- rhombohedral Bi in R-3m, (0001) surface, 3.9 Å film: revPBE ionization potential 4.55 eV